DFT results

| crystal | case | method | remark | result |
|---|---|---|---|---|
| Br–H bond scission of HBr* to Br* + H* over Mo(321) | - | harmonic transition-state theory on r²SCAN+rVV10//rev-vdW-DF2 | the same calculation in rev-vdW-DF2 missed its lab check on barriers; the saddle is mainly another motion than the bond's breaking | log10(k_f/s⁻¹) at 200 °C 12.5; log10(k_f/s⁻¹) at 300 °C 12.7; log10(k_f/s⁻¹) at 400 °C 12.8; base-10 logarithm of the per-site reverse rate constant in s⁻¹ at 300 °C and unit coverages -12.9; log10 of the reaction probability per gas-surface collision at 300 °C 0.0 |
| Al(N(CH3)2)3F → Al(N(CH3)2)3 + F (all species adsorbed, Al3Ti(110), Al termination) | - | harmonic transition-state theory on RPBE//rev-vdW-DF2 | - | log10(k_f/s⁻¹) at 200 °C 9.7; log10(k_f/s⁻¹) at 300 °C 10.4; log10(k_f/s⁻¹) at 400 °C 10.9; base-10 logarithm of the per-site reverse rate constant in s⁻¹ at 300 °C and unit coverages 7.8 |
| reaction AlH(N(CH3)2)2* → Al(N(CH3)2)2* + H* on Al-terminated Al3Ta(110) | - | harmonic transition-state theory on r²SCAN+rVV10//rev-vdW-DF2 | the same calculation in rev-vdW-DF2 missed its lab check on barriers; no saddle was found on the path | log10(k_f/s⁻¹) at 200 °C 5.1; log10(k_f/s⁻¹) at 300 °C 6.7; log10(k_f/s⁻¹) at 400 °C 7.8; log10 of the reaction probability per gas-surface collision at 300 °C 0.0 |
| elementary step Ru(OH)* + H* → Ru* + H2O* on RuAl(100) with Al termination | - | harmonic transition-state theory on optB88-vdW//rev-vdW-DF2 | the same calculation in rev-vdW-DF2 missed its lab check on barriers; a lower path, on which other bonds change too, may exist | log₁₀(k_1/s⁻¹), forward step, per site with θ = 1 for each adsorbed reactant, T = 200 °C -1.8; log₁₀(k_1/s⁻¹), forward step, per site with θ = 1 for each adsorbed reactant, T = 300 °C 0.6; log₁₀(k_1/s⁻¹), forward step, per site with θ = 1 for each adsorbed reactant, T = 400 °C 2.3; base-10 logarithm of the per-site reverse rate constant in s⁻¹ at 300 °C and unit coverages 7.5 |
| *AlH(CH2CHCH2) → *Al(CH2CHCH2) + *H on the Al/Rh-terminated RhAl(110) facet | - | harmonic transition-state theory on optB88-vdW//rev-vdW-DF2 | the same calculation in rev-vdW-DF2 missed its lab check on barriers | log10(k_f/s⁻¹) at 200 °C 12.9; log10(k_f/s⁻¹) at 300 °C 12.9; log10(k_f/s⁻¹) at 400 °C 13.0; base-10 logarithm of the per-site reverse rate constant in s⁻¹ at 300 °C and unit coverages 12.4 |
| reaction Ru(dmpd)2* → Ru(CH3C(CH2)CHC(CH2)CH2)(dmpd)* + H* on Ru(10-15) | dmpd: 2,4-dimethylpentadienyl | harmonic transition-state theory on optB88-vdW//rev-vdW-DF2 | the same calculation in rev-vdW-DF2 missed its lab check on barriers | log10(k_f/s⁻¹) at 200 °C 6.1; log10(k_f/s⁻¹) at 300 °C 7.2; log10(k_f/s⁻¹) at 400 °C 8.0; base-10 logarithm of the per-site reverse rate constant in s⁻¹ at 300 °C and unit coverages -6.7; log10 of the reaction probability per gas-surface collision at 300 °C 0.0 |
| the reaction cyclo[CCCH2CH2CCCH2CH]* → CCH2CH2CCCH2CHC* on Ir(111) | - | harmonic transition-state theory on RPBE//rev-vdW-DF2 | - | log10(k_f/s⁻¹) at 200 °C 2.8; log10(k_f/s⁻¹) at 300 °C 4.6; log10(k_f/s⁻¹) at 400 °C 5.9; log10 of the reverse rate coefficient in s⁻¹ at 300 °C -4.0 |
| cyclo[CH(SiI3)CHCHCHCH](ads) → cyclo[CH(SiI2)CHCHCHCH](ads) + I(ads) on the Si-terminated (111) surface of C54-TiSi2 | - | harmonic transition-state theory on r²SCAN+rVV10//rev-vdW-DF2 | the same calculation in rev-vdW-DF2 missed its lab check on barriers; the barrier may be too low, as DFT didn't follow the whole path | log10(k_f/s⁻¹) at 200 °C 4.7; log10(k_f/s⁻¹) at 300 °C 6.4; log10(k_f/s⁻¹) at 400 °C 7.6; base-10 logarithm of the per-site reverse rate constant in s⁻¹ at 300 °C and unit coverages -3.2; log10 of the reaction probability per gas-surface collision at 300 °C -5.2 |
| *TiNF2 → *TiNF + *F on the N/Ti-terminated TiN(100) facet | - | harmonic transition-state theory on rev-vdW-DF2 | this method missed its lab check on barriers | log10(k_f/s⁻¹) at 200 °C -8.6; log10(k_f/s⁻¹) at 300 °C -4.8; log10(k_f/s⁻¹) at 400 °C -2.2; base-10 logarithm of the per-site reverse rate constant in s⁻¹ at 300 °C and unit coverages 4.9 |
| surface reaction SiH2Cl* → SiH2* + Cl* on the Si-terminated MnP-type RhSi(011) surface (axes b < a < c) | - | harmonic transition-state theory on RPBE//rev-vdW-DF2 | - | log10(k_f/s⁻¹) at 200 °C 11.7; log10(k_f/s⁻¹) at 300 °C 12.0; log10(k_f/s⁻¹) at 400 °C 12.1; base-10 logarithm of the per-site reverse rate constant in s⁻¹ at 300 °C and unit coverages 9.4 |
| CoF(a) → Co(a) + F(a) dissociation step on the Co(0001) facet | - | harmonic transition-state theory on rev-vdW-DF2 | this method missed its lab check on barriers | log10(k_f/s⁻¹) at 200 °C 5.2; log10(k_f/s⁻¹) at 300 °C 6.4; log10(k_f/s⁻¹) at 400 °C 7.3; base-10 logarithm of the per-site reverse rate constant in s⁻¹ at 300 °C and unit coverages 10.0 |
| reaction AlI* → Al* + I* on Al-terminated γ-TiAl(110) | - | harmonic transition-state theory on r²SCAN+rVV10//rev-vdW-DF2 | the same calculation in rev-vdW-DF2 missed its lab check on barriers; the energy of spin polarization is rev-vdW-DF2's; the slab's lower magnetic state isn't used | log10(k_f/s⁻¹) at 200 °C 2.6; log10(k_f/s⁻¹) at 300 °C 4.3; log10(k_f/s⁻¹) at 400 °C 5.6; base-10 logarithm of the per-site reverse rate constant in s⁻¹ at 300 °C and unit coverages 11.8; log10 of the reaction probability per gas-surface collision at 300 °C 0.0 |
| the reaction Ta(CH3O)2(NH3)* → Ta(CH3O)2* + NH3* on N-terminated ε-TaN(10-11) | - | harmonic transition-state theory on optB88-vdW//rev-vdW-DF2 | the same calculation in rev-vdW-DF2 missed its lab check on barriers; the barrier may be too low, as DFT didn't follow the whole path | log10(k_f/s⁻¹) at 200 °C 8.7; log10(k_f/s⁻¹) at 300 °C 9.5; log10(k_f/s⁻¹) at 400 °C 10.1; base-10 logarithm of the per-site reverse rate constant in s⁻¹ at 300 °C and unit coverages 3.3 |
| cleavage of hydrogen from surface-bound SiH3Br, with SiH2Br and H both staying adsorbed, on TaSi2(10-12) terminated by silicon | - | harmonic transition-state theory on optB88-vdW//rev-vdW-DF2 | the same calculation in rev-vdW-DF2 missed its lab check on barriers; it probably has a faster way to split | log10(k_f/s⁻¹) at 200 °C 5.8; log10(k_f/s⁻¹) at 300 °C 6.8; log10(k_f/s⁻¹) at 400 °C 7.5; base-10 logarithm of the per-site reverse rate constant in s⁻¹ at 300 °C and unit coverages 1.2; log10 of the reaction probability per gas-surface collision at 300 °C -5.1 |
| CH3CH(CH3)OH* → CH3CH(CH3)O* + H* on Ni(111) | - | harmonic transition-state theory on optB88-vdW//rev-vdW-DF2 | the same calculation in rev-vdW-DF2 missed its lab check on barriers | log10(k_f/s⁻¹) at 200 °C 5.5; log10(k_f/s⁻¹) at 300 °C 6.8; log10(k_f/s⁻¹) at 400 °C 7.8; base-10 logarithm of the per-site reverse rate constant in s⁻¹ at 300 °C and unit coverages 1.0; log10 of the reaction probability per gas-surface collision at 300 °C -3.1 |
| Al(CH3CH(CH2)CH3)(Me-amd)_ad → Al(Me-amd)_ad + CH3CH(CH2)CH3_ad on a NiAl(110) slab with a mixed Al/Ni top layer | Me-amd: N,N'-dimethylacetamidinate | harmonic transition-state theory on rev-vdW-DF2 | this method missed its lab check on barriers | log10(k_f/s⁻¹) at 200 °C 4.8; log10(k_f/s⁻¹) at 300 °C 6.3; log10(k_f/s⁻¹) at 400 °C 7.4; base-10 logarithm of the per-site reverse rate constant in s⁻¹ at 300 °C and unit coverages 10.6 |
| *SiCl3I → *SiCl3 + *I on t-MoSi2(112) (tetragonal phase, Si-terminated) | - | harmonic transition-state theory on optB88-vdW//rev-vdW-DF2 | the same calculation in rev-vdW-DF2 missed its lab check on barriers | log10(k_f/s⁻¹) at 200 °C 8.5; log10(k_f/s⁻¹) at 300 °C 9.2; log10(k_f/s⁻¹) at 400 °C 9.7; base-10 logarithm of the per-site reverse rate constant in s⁻¹ at 300 °C and unit coverages -4.9; log10 of the reaction probability per gas-surface collision at 300 °C -2.4 |
| surface dissociation step O2(ad) → 2 O(ad) on rhodium(211) | - | harmonic transition-state theory on optB88-vdW//rev-vdW-DF2 | the same calculation in rev-vdW-DF2 missed its lab check on barriers; it probably has a faster way to split | log10(k_f/s⁻¹) at 200 °C 11.1; log10(k_f/s⁻¹) at 300 °C 11.4; log10(k_f/s⁻¹) at 400 °C 11.7; base-10 logarithm of the per-site reverse rate constant in s⁻¹ at 300 °C and unit coverages -10.1; log10 of the reaction probability per gas-surface collision at 300 °C 0.0 |
| *AlHF2 → *AlHF + *F on the Al/Ir-terminated IrAl(110) facet | - | harmonic transition-state theory on RPBE//rev-vdW-DF2 | a bond is so stretched that an adsorbate may be little more than its pieces; the saddle has no imaginary mode on a rigid slab | log10(k_f/s⁻¹) at 200 °C 0.2; log10(k_f/s⁻¹) at 300 °C 2.5; log10(k_f/s⁻¹) at 400 °C 4.0; base-10 logarithm of the per-site reverse rate constant in s⁻¹ at 300 °C and unit coverages 9.2 |
| dissociation step *CHCHCHCCH → *CHCHCCH + *CH on the Al-terminated (001) facet of theta-phase CuAl2 | - | harmonic transition-state theory on rev-vdW-DF2 | this method missed its lab check on barriers | log10(k_f/s⁻¹) at 200 °C 0.4; log10(k_f/s⁻¹) at 300 °C 2.6; log10(k_f/s⁻¹) at 400 °C 4.1; base-10 logarithm of the per-site reverse rate constant in s⁻¹ at 300 °C and unit coverages 2.8 |
| reaction Al(CH3CH(CH2)CH3)2(EtCp)* → Al(CH3CH(CH2)CH3)(EtCp)* + CH3CH(CH2)CH3* on Al/Co-terminated CoAl(110) | - | harmonic transition-state theory on RPBE//rev-vdW-DF2 | the program warned about an electronic state | log10(k_f/s⁻¹) at 200 °C 9.5; log10(k_f/s⁻¹) at 300 °C 10.0; log10(k_f/s⁻¹) at 400 °C 10.4; base-10 logarithm of the per-site reverse rate constant in s⁻¹ at 300 °C and unit coverages 3.1; log10 of the reaction probability per gas-surface collision at 300 °C -7.4 |
| reaction cyclo[CH2CH2CH2CH2CHCH]* → cyclo[CH2CH2CH2CHCHCH]* + H* on Si-terminated TiSi(210) (axes b < c < a) | - | harmonic transition-state theory on r²SCAN+rVV10//rev-vdW-DF2 | the same calculation in rev-vdW-DF2 missed its lab check on barriers | log10(k_f/s⁻¹) at 200 °C 5.7; log10(k_f/s⁻¹) at 300 °C 6.7; log10(k_f/s⁻¹) at 400 °C 7.5; base-10 logarithm of the per-site reverse rate constant in s⁻¹ at 300 °C and unit coverages 9.0; log10 of the reaction probability per gas-surface collision at 300 °C -2.4 |
| CH2C(a) → CH2(a) + C(a), Al3Sc(111), Al/Sc termination | - | harmonic transition-state theory on r²SCAN+rVV10//rev-vdW-DF2 | the same calculation in rev-vdW-DF2 missed its lab check on barriers | log10(k_f/s⁻¹) at 200 °C -3.8; log10(k_f/s⁻¹) at 300 °C -0.8; log10(k_f/s⁻¹) at 400 °C 1.3 |
| cleavage of hydrogen from surface-bound CH2N, with HCN and H both staying adsorbed, on NiSi2(111) terminated by silicon | - | harmonic transition-state theory on r²SCAN+rVV10//rev-vdW-DF2 | the same calculation in rev-vdW-DF2 missed its lab check on barriers; the barrier may be too low, as DFT didn't follow the whole path | log10(k_f/s⁻¹) at 200 °C 0.7; log10(k_f/s⁻¹) at 300 °C 2.9; log10(k_f/s⁻¹) at 400 °C 4.4; base-10 logarithm of the per-site reverse rate constant in s⁻¹ at 300 °C and unit coverages 7.6 |